Computed values

Compound; Symmetry; System; Method; Remark; Result
corundum-type indium(III) oxide; R-3c, rhombohedral; -1.5% [0001] uniaxial strain; PET-OMat-S (machine-learned potential); -; "strain energy 1.241 meV per atom; σ_uniaxial (tensile > 0) -2.049 GPa"
diamond (carbon); -; -1.5% isotropic strain within the (001) plane; AIREBO (force field); -; "strain energy 9.903 meV per atom; mean in-plane stress σ∥ (positive = tensile) -19.30 GPa"
ordered RuGe0.25Si0.75; R3, rhombohedral; +2.4% isotropic strain within the (11-20) plane; PET-MAD-S 1.6+D3(BJ) (machine-learned potential); -; "strain energy 13.85 meV per atom; mean in-plane stress σ∥ (positive = tensile) 6.853 GPa"
zinc tin nitride; R3m, rhombohedral; -2% isotropic strain within the (0001) plane; r2SCAN+rVV10; -; "strain energy 11.86 meV per atom; mean in-plane stress σ∥ (positive = tensile) -7.152 GPa"
CuPt-ordered InP0.5As0.5; -; +2% biaxial strain in (0001), no Poisson relaxation; PBE; -; "strain energy 8.800 meV per atom; mean in-plane stress σ∥ (positive = tensile) 2.370 GPa"
CdIn2Se4; I-42m; +2.4% biaxial strain in the (001) plane; MACE-MPA-0 (machine-learned potential); -; "strain energy 4.231 meV per atom; mean in-plane stress σ∥ (positive = tensile) 0.908 GPa"
delafossite LaCuO2; -; +1.5% isotropic strain within the (0001) plane; MACE-MPA-0 (machine-learned potential); -; "strain energy 4.211 meV per atom; mean in-plane stress σ∥ (positive = tensile) 2.428 GPa"
ordered Sn0.25Ge0.25Si0.5O2; P1, triclinic; +2.4% biaxial strain in (001), no Poisson relaxation; PBEsol; -; "strain energy 0.827 meV per atom; mean in-plane stress σ∥ (positive = tensile) 0.672 GPa"
bismuth telluroiodide; -; atomically thin sheet, ε_biax = +0.75% in plane; LDA; -; "strain energy 0.763 meV per atom; avg. in-plane σ2D (tension > 0) 0.294 N/m"
cadmium zinc sulfide (CdZn5S6); P3m1, trigonal; +1% isotropic strain within the (0001) plane; PET-OMat-S (machine-learned potential); -; "strain energy 1.682 meV per atom; mean in-plane stress σ∥ (positive = tensile) 1.260 GPa"
scandium aluminate; C2/m, monoclinic; -2.25% strain along the [100] axis, no transverse cell relaxation; rigid-ion Morse (force field); -; "strain energy 4.876 meV per atom; σ_uniaxial (tensile > 0) -6.436 GPa"
scandium titanium carbide (ScTi3C4); Cmmm, orthorhombic; +1.5% isotropic strain within the (010) plane; PET-MAD-S 1.6 (machine-learned potential); -; "strain energy 7.329 meV per atom; mean in-plane stress σ∥ (positive = tensile) 6.967 GPa"
niobium(V) oxide; Pbam, orthorhombic; +1.5% isotropic strain within the (001) plane; PBE; -; "strain energy 1.713 meV per atom; mean in-plane stress σ∥ (positive = tensile) 1.078 GPa"
ordered MoS1.5Se0.5; -; atomically thin sheet, ε_biax = -2.4% in plane; Stillinger-Weber (force field); -; "strain energy 14.55 meV per atom; avg. in-plane σ2D (tension > 0) -3.552 N/m"
Cu2ZnGeTe4; I-4; -1.6% biaxial strain in the (001) plane; LDA; -; "strain energy 3.356 meV per atom; mean in-plane stress σ∥ (positive = tensile) -1.279 GPa"
yttrium aluminum oxide (YAl3O6); R3, rhombohedral; +0.8% [0001] uniaxial strain; r²SCAN; -; "strain energy 0.496 meV per atom; σ_uniaxial (tensile > 0) 2.401 GPa"
In4Ga3AlN8; Pm; +2% biaxial strain in the (001) plane; GFN1-xTB (tight binding); -; "strain energy 4.674 meV per atom; mean in-plane stress σ∥ (positive = tensile) 2.462 GPa"
8H-silicon carbide; -; -1% [1-100] uniaxial strain; GFN1-xTB (tight binding); -; "strain energy 1.247 meV per atom; σ_uniaxial (tensile > 0) -3.541 GPa"
CuPt-ordered In0.5Ga0.5Sb; -; -0.75% isotropic strain within the (0001) plane; PET-OMat-S (machine-learned potential); -; "strain energy 1.036 meV per atom; mean in-plane stress σ∥ (positive = tensile) -0.666 GPa"
ordered ZnS0.875Te0.125; P3m1, trigonal; +2.4% [11-20] uniaxial strain; MACE-MPA-0 (machine-learned potential); -; "strain energy 2.673 meV per atom; σ_uniaxial (tensile > 0) 1.674 GPa"
Pt3PdSi4; Pm; +2.25% biaxial strain in the (010) plane; PET-OMAD-S (machine-learned potential); -; "strain energy 7.853 meV per atom; mean in-plane stress σ∥ (positive = tensile) 3.671 GPa"
intermetallic TiMoAl4; Amm2, orthorhombic; +1% isotropic strain within the (010) plane; EAM (force field); doubtful: it relaxed to a cell whose proportions differ from the given one's by over 8%; "strain energy 0.519 meV per atom; mean in-plane stress σ∥ (positive = tensile) 0.469 GPa"
Ga3AlN4; P-43m; +1% uniaxial strain along [111], other dimensions held; SevenNet-0+D3(BJ) (machine-learned potential); -; "strain energy 1.302 meV per atom; σ_uniaxial (tensile > 0) 3.688 GPa"
In2Ga3N2As3; Imm2; -1% uniaxial strain along [100]; r2SCAN+D3(BJ); -; "strain energy 0.832 meV per atom; σ_uniaxial (tensile > 0) -1.296 GPa"